Simulation summary

| Formula | Symmetry | Method | Result |
|---|---|---|---|
| Au6Ca2Y | C2/m | r2SCAN | unscreened plasma energy of free electrons 3.88 eV; least unscreened plasma energy over polarisations 3.37 eV; lowest plasmon 10.84 eV; plasmonic quality −ε1/ε2 at 633 nm 0.30; sunlight absorbed by an opaque piece 41 %; daylight through a 10 nm film 33 % |
| AuNb3 | Cmmm | r2SCAN | unscreened plasma energy of free electrons 5.67 eV; least unscreened plasma energy over polarisations 4.63 eV; lowest plasmon 11.87 eV; plasmonic quality −ε1/ε2 at 633 nm 0.40; sunlight absorbed by an opaque piece 33 %; daylight through a 10 nm film 19 % |
| BaIrPdGa2 | P4/nmm | r2SCAN | unscreened plasma energy of free electrons 4.14 eV; least unscreened plasma energy over polarisations 3.09 eV; lowest plasmon 11.57 eV; plasmonic quality −ε1/ε2 at 633 nm 0.19; sunlight absorbed by an opaque piece 39 %; daylight through a 10 nm film 27 % |
| BCoV | Cmcm | r2SCAN | unscreened plasma energy of free electrons 4.33 eV; least unscreened plasma energy over polarisations 3.63 eV; lowest plasmon 22.84 eV; sunlight absorbed by an opaque piece 42 %; daylight through a 10 nm film 19 %; width of hyperbolic range 0.00 eV |
| Hf3N8Y5 | R-3m | r2SCAN | unscreened plasma energy of free electrons 5.76 eV; lowest plasmon 2.20 eV; width of clear window above plasmon 0.67 eV; plasmonic quality −ε1/ε2 at 633 nm 3.0; sunlight absorbed by an opaque piece 36 %; daylight through a 10 nm film 94 % |
| FeO6Sr2Zr | P4/mmm | r2SCAN+U | unscreened plasma energy of free electrons 2.10 eV; least unscreened plasma energy over polarisations 1.46 eV; lowest plasmon 1.19 eV; width of clear window above plasmon 0.94 eV; sunlight absorbed by an opaque piece 80 %; daylight through a 10 nm film 81 % |
| CuHfMoZr | F-43m | r2SCAN | unscreened plasma energy of free electrons 4.65 eV; lowest plasmon 13.32 eV; plasmonic quality −ε1/ε2 at 633 nm 0.33; sunlight absorbed by an opaque piece 37 %; daylight through a 10 nm film 23 %; mean interband ε2 from 800 to 2500 nm 51 |
| IrMoNbRh | Pmmm | r2SCAN | unscreened plasma energy of free electrons 7.65 eV; lowest plasmon 12.65 eV; sunlight absorbed by an opaque piece 34 %; daylight through a 10 nm film 11 %; width of hyperbolic range 0.00 eV; mean interband ε2 from 800 to 2500 nm 25 |
| Ca3PtIn3Ge2 | P-62m | r2SCAN | unscreened plasma energy of free electrons 3.19 eV; least unscreened plasma energy over polarisations 3.11 eV; lowest plasmon 12.80 eV; sunlight absorbed by an opaque piece 47 %; daylight through a 10 nm film 18 %; width of hyperbolic range 0.00 eV |
| CaGa2Mg4 | Cmmm | r2SCAN | unscreened plasma energy of free electrons 5.75 eV; least unscreened plasma energy over polarisations 5.27 eV; lowest plasmon 11.92 eV; plasmonic quality −ε1/ε2 at 633 nm 0.54; sunlight absorbed by an opaque piece 31 %; daylight through a 10 nm film 21 % |
| HfRh6Sb | P4/mmm | r2SCAN | unscreened plasma energy of free electrons 4.56 eV; least unscreened plasma energy over polarisations 4.36 eV; lowest plasmon 10.38 eV; plasmonic quality −ε1/ε2 at 633 nm 0.10; sunlight absorbed by an opaque piece 36 %; daylight through a 10 nm film 13 % |
| Au2Mg2Sr | P4/mmm | r2SCAN | unscreened plasma energy of free electrons 6.22 eV; least unscreened plasma energy over polarisations 5.80 eV; lowest plasmon 8.09 eV; plasmonic quality −ε1/ε2 at 633 nm 2.1; sunlight absorbed by an opaque piece 19 %; daylight through a 10 nm film 42 % |
| ScZn2Al2 | I4/mmm | r2SCAN | unscreened plasma energy of free electrons 4.48 eV; least unscreened plasma energy over polarisations 3.47 eV; lowest plasmon 13.93 eV; sunlight absorbed by an opaque piece 40 %; daylight through a 10 nm film 16 %; width of hyperbolic range 0.00 eV |
| C3Cl5Gd6 | C2/m | r2SCAN | unscreened plasma energy of free electrons 1.51 eV; least unscreened plasma energy over polarisations 0.20 eV; lowest plasmon 0.90 eV; interband onset 1.09 eV; width of clear window above plasmon 0.18 eV; sunlight absorbed by an opaque piece 74 % |
| Hf2ZrRh4Si4 | Immm | r2SCAN | unscreened plasma energy of free electrons 3.46 eV; least unscreened plasma energy over polarisations 2.51 eV; lowest plasmon 19.76 eV; sunlight absorbed by an opaque piece 47 %; daylight through a 10 nm film 23 %; width of hyperbolic range 0.00 eV |
| AlCoZr | P-62m | r2SCAN | unscreened plasma energy of free electrons 2.48 eV; least unscreened plasma energy over polarisations 2.05 eV; lowest plasmon 16.73 eV; sunlight absorbed by an opaque piece 44 %; daylight through a 10 nm film 15 %; width of hyperbolic range 0.00 eV |
| AgLa2Ru | P4/mmm | r2SCAN | unscreened plasma energy of free electrons 4.18 eV; least unscreened plasma energy over polarisations 3.46 eV; lowest plasmon 10.99 eV; sunlight absorbed by an opaque piece 42 %; daylight through a 10 nm film 19 %; width of hyperbolic range 0.00 eV |
| FeRh5Ti4 | P4/mmm | r2SCAN | unscreened plasma energy of free electrons 4.38 eV; least unscreened plasma energy over polarisations 2.39 eV; lowest plasmon 10.83 eV; sunlight absorbed by an opaque piece 44 %; daylight through a 10 nm film 22 %; width of hyperbolic range 0.00 eV |
| AgSc2 | Pnma | r2SCAN | unscreened plasma energy of free electrons 1.74 eV; least unscreened plasma energy over polarisations 1.36 eV; lowest plasmon 12.02 eV; plasmonic quality −ε1/ε2 at 633 nm 0.07; sunlight absorbed by an opaque piece 46 %; daylight through a 10 nm film 34 % |
| Zn3InSb3 | R-3 | r2SCAN+rVV10 | unscreened plasma energy of free electrons 3.61 eV; least unscreened plasma energy over polarisations 2.82 eV; lowest plasmon 13.67 eV; sunlight absorbed by an opaque piece 46 %; daylight through a 10 nm film 22 %; width of hyperbolic range 0.00 eV |
| In2NbTi3 | P-3m1 | r2SCAN | unscreened plasma energy of free electrons 2.58 eV; least unscreened plasma energy over polarisations 2.52 eV; lowest plasmon 16.31 eV; sunlight absorbed by an opaque piece 44 %; daylight through a 10 nm film 20 %; width of hyperbolic range 0.00 eV |
| orthorhombic neptunium | - | r2SCAN | unscreened plasma energy of free electrons 2.56 eV; least unscreened plasma energy over polarisations 2.44 eV; lowest plasmon 14.92 eV; sunlight absorbed by an opaque piece 33 %; daylight through a 10 nm film 10 %; width of hyperbolic range 0.00 eV |
| AsCaIn2 | Amm2 | r2SCAN+rVV10 | unscreened plasma energy of free electrons 4.96 eV; least unscreened plasma energy over polarisations 3.45 eV; lowest plasmon 12.71 eV; sunlight absorbed by an opaque piece 40 %; daylight through a 10 nm film 24 %; width of hyperbolic range 0.00 eV |
| BaCu5GaP2 | P4/mmm | r2SCAN | unscreened plasma energy of free electrons 4.52 eV; least unscreened plasma energy over polarisations 3.47 eV; lowest plasmon 13.03 eV; sunlight absorbed by an opaque piece 51 %; daylight through a 10 nm film 40 %; width of hyperbolic range 0.00 eV |
| NiPtY | Imma | r2SCAN | unscreened plasma energy of free electrons 3.26 eV; least unscreened plasma energy over polarisations 3.20 eV; lowest plasmon 11.63 eV; plasmonic quality −ε1/ε2 at 633 nm 0.04; sunlight absorbed by an opaque piece 38 %; daylight through a 10 nm film 17 % |
| Ge3Mo5 | I4/mcm | r2SCAN | unscreened plasma energy of free electrons 3.17 eV; least unscreened plasma energy over polarisations 3.02 eV; lowest plasmon 22.44 eV; sunlight absorbed by an opaque piece 38 %; daylight through a 10 nm film 16 %; width of hyperbolic range 0.00 eV |
| Hf4InRh | P4/mmm | r2SCAN | unscreened plasma energy of free electrons 3.82 eV; least unscreened plasma energy over polarisations 2.23 eV; sunlight absorbed by an opaque piece 45 %; daylight through a 10 nm film 19 %; mean interband ε2 from 800 to 2500 nm 26 |
| Y2NiPdAl4 | Amm2 | r2SCAN | unscreened plasma energy of free electrons 3.80 eV; least unscreened plasma energy over polarisations 2.72 eV; lowest plasmon 14.76 eV; plasmonic quality −ε1/ε2 at 633 nm 0.16; sunlight absorbed by an opaque piece 44 %; daylight through a 10 nm film 25 % |
| LaPd4Cu | P-6m2 | r2SCAN | unscreened plasma energy of free electrons 3.73 eV; least unscreened plasma energy over polarisations 3.56 eV; lowest plasmon 7.82 eV; plasmonic quality −ε1/ε2 at 633 nm 0.05; sunlight absorbed by an opaque piece 41 %; daylight through a 10 nm film 20 % |
| Ca2Ga3GePt4 | P-4m2 | r2SCAN | unscreened plasma energy of free electrons 3.92 eV; least unscreened plasma energy over polarisations 2.70 eV; lowest plasmon 13.78 eV; plasmonic quality −ε1/ε2 at 633 nm 0.80; sunlight absorbed by an opaque piece 33 %; daylight through a 10 nm film 30 % |
| Ga3Ge2Sr3 | Cmcm | r2SCAN | unscreened plasma energy of free electrons 2.62 eV; least unscreened plasma energy over polarisations 1.36 eV; lowest plasmon 12.31 eV; sunlight absorbed by an opaque piece 52 %; daylight through a 10 nm film 27 %; width of hyperbolic range 0.38 eV |
| MgNi2Si2 | I4/mmm | r2SCAN | unscreened plasma energy of free electrons 5.43 eV; lowest plasmon 18.02 eV; plasmonic quality −ε1/ε2 at 633 nm 0.79; sunlight absorbed by an opaque piece 35 %; daylight through a 10 nm film 35 %; width of hyperbolic range 0.00 eV |